At the r²SCAN level, neutral antisite Zr on the Ta sublattice (ZrTa) (site 2 of 2) in monoclinic HfZr3Ta2N6 (space group Cm, No. 8) (36-atom cell, chemical potentials of the pure elements) shows a ΔE_f of -1.36 eV.
According to rev-vdW-DF2, cubic TaTcIrAl(110) (space group F-43m, No. 216) (slab thickness = 10.9 Å) has a near-Fermi-level density of states (DOS, window half-width ≈ 0.2 eV) of 0.487 states/eV per atom.
According to r²SCAN, VMn3Te8 (space group R-3m) has a near-Fermi-level density of states (DOS, window half-width ≈ 0.4 eV) of 0.423 states/eV per atom, a spin polarization near the Fermi level of 58.00 % and a largest atomic spin magnetic moment of 3.680 Bohr magnetons.
At the HSEsol level, tetragonal CaLa5(110) (space group P4/mmm, No. 123) (slab thickness = 10.3 Å) shows a calculated VBM–CBM gap of 0.00 eV.
According to PBEsol, a Sn dopant on an Al site (SnAl) (8-fold site) in tetragonal Y3ScAl4 (space group P4/mmm, No. 123) (1/16 substitution) has an energy of substitution of -0.37 eV.
At the LDA level, a Zr dopant on a Ti site (ZrTi) in tetragonal TiIrCo2 (space group P4/mmm, No. 123) (1/8 substitution) shows a near-Fermi-level density of states (DOS, window half-width ≈ 0.4 eV) of 1.244 states/eV per atom.
At the MS-B86bl level, a neutral N interstitial (N_i) in monoclinic Mg3HfTi2N6 (space group C2/m, No. 12) (48-atom cell, chemical potentials of the pure elements) (remark: doubtful: it includes the strain energy of another functional's geometry) shows a ΔE_f of 4.25 eV.
At the PBEsol level, a Si dopant on an Al site (SiAl) (site 3 of 4) in triclinic Ti2TaAl9 (space group P-1, No. 2) (1/18 substitution) shows an energy of substitution of -0.21 eV.
According to PBEsol, trigonal Mg2Ag3In(11-20) (space group P-3m1, No. 164) (slab thickness = 9.4 Å) has a calculated VBM–CBM gap of 0.00 eV.
At the HSE12s level, a neutral vacant Pt site (VPt) (12-fold site) in monoclinic Ba2CaPt7B2 (space group C2/m, No. 12) (supercell size: 36 atoms) shows a near-Fermi-level density of states (DOS, window half-width ≈ 0.4 eV) of 0.207 states/eV per atom.
According to PBEsol, the (001) surface of Y3Cu4Si2 (space group C2/m) (7.7 Å film) has a surface energy per unit area of 1.30 J m-2.
At the r²SCAN level, neutral antisite Ni on the Ge sublattice (NiGe) in orthorhombic Ni5Ge2 (space group Cccm, No. 66) (supercell size: 28 atoms) shows a near-Fermi-level density of states (DOS, window half-width ≈ 0.4 eV) of 0.890 states/eV per atom.
At the r²SCAN level, monoclinic SrSnS2(100) (space group P21/m, No. 11) (slab thickness = 12.6 Å) shows an ionisation energy of 4.75 eV.
According to HSE06, rock-salt potassium bromide(001) (space group Fm-3m, No. 225) (slab thickness = 19.7 Å) has an optical absorption of the free-standing film at λ = 589 nm of 0.000 % and an optical absorption of the free-standing film at λ = 193 nm of 4.121 %.
At the r²SCAN level, a neutral vacant In site (VIn) (site 2 of 2) in monoclinic InAl2Sb3 (space group Pm, No. 6) (supercell size: 24 atoms) shows an avg. 1NN radial relaxation around the defect (+ outward, − inward) of -0.194 Å and a maximum host-atom displacement of 0.354 Å.
According to r²SCAN, tetragonal MoCo2Ni(100) (space group I-4m2, No. 119) (slab thickness = 7.1 Å) has a magnetic moment of 0.72 μ_B/atom.
At the PBEsol level, Sr2Ti2As2OF2 (space group I4/mmm) shows a V/N of 17.2 A^3/atom.
At the PET-OMAD-S+D3(BJ) (machine-learned potential) level, triclinic Sr6Al3GaAs8 (space group P1, No. 1) shows an E_form of -0.95 eV atom⁻¹.
According to r²SCAN, Bi substituting for Cu in CuInTe2 (space group I-42d) (1 in 8) has a cell parameter a of 6.316 Å, a lattice parameter c of 12.81 Å, a mean dopant–neighbour distance over the 4 closest atoms of 3.058 Å and a relative change in volume per atom of 5.340 %.
According to HSE06, Hf substituting for Ta (site 1 of 3) in Ta3Nb2C2N3 (space group P3m1) (1 in 12) has an energy of substitution of 0.50 eV.
According to r²SCAN, a sheet of HfTiSnS6 (space group Cm) (2 layers) (remark: doubtful) has an electron affinity of 5.78 eV.
At the PET-OMAD-S (machine-learned potential) level, tetragonal Hg2SSe (space group I-42d, No. 122) shows a V/N of 27.0 A^3/atom.
According to MS-B86bl, monoclinic Y2MoWAs6 (space group Pm, No. 6) has a V/N of 30.4 A^3/atom.
According to WC, the (100) surface of LaPd2Ga2 (space group P4/nmm) (8.8 Å film) has a near-Fermi-level density of states (DOS, window half-width ≈ 0.2 eV) of 0.713 states/eV per atom.